CN (Pnnm) / r2SCAN+D4 / calculated maximum gap around the Fermi energy: 4.163 eV / calculated electronic gap between occupied and empty levels: 4.163 eV